- germanium (Ge) [Fd-3m], Ti on an interstitial site at the Shockley partial with a 90° angle between Burgers vector and dislocation line, Burgers vector 1/6⟨112⟩, line along ⟨110⟩, glide plane (111), core structure: glide set, with the double-period reconstruction, one defect per 16.1 Å of line: DFT-r2SCAN shortest interatomic distance from Ti in the bulk crystal (charge state +1) 2.57 Å, Löwdin charge of Ti in the bulk, charge state +1 0.62 e, Hirshfeld μ(Ti), bulk site, charge state +1 1.62 μ_B
- 3C-silicon carbide, C monovacancy adjacent to H in an interstitial position (V<sub>C</sub>–H<sub>i</sub>), 3C polytype, charge 0, C2v symmetry, local vibrational mode: the 2nd highest of 2, a bend or wag of H across its bonds to Si and Si: DFT-r2SCAN ν<sub>harm</sub> 1054 1/cm
- wurtzite aluminum nitride [P6<sub>3</sub>mc], Pd incorporated on the Al sublattice (PdAl), charge -3: DFT-PBEsol (remark: from a small supercell, whose images affect the defect strongly; rough, as an atom is too loosely held to be harmonic) Pd self-force constant along the softest principal axis 2.7 eV/Å², on-site IFC of Pd (intermediate axis) 3.5 eV/Å², on-site spring constant k<sub>max</sub> of palladium in the direction of greatest stiffness 10.0 eV/Å²
- amorphous In-Zn oxide (In:Zn = 1:2), O atom (bonded to 2 In and 1 Zn; 3.71 Å from the defect) at an O vacancy holding one H (charge -1; as H on metal; the missing O was bonded to 1 In and 3 Zn; nearest metals Zn at 1.9 Å, Zn at 2.1 Å, In at 2.3 Å, Zn at 2.4 Å and Zn at 2.8 Å): DFT-r2SCAN (remark: such values missed their lab check; a learned potential made the glass; it may ionize in a larger cell; metals trap two of the electrons, and in HSE06 such forms are almost never as stable as charge +1) nuclear quadrupole coupling constant C_Q of ¹⁷O 3.55 MHz, quadrupolar asymmetry 0.47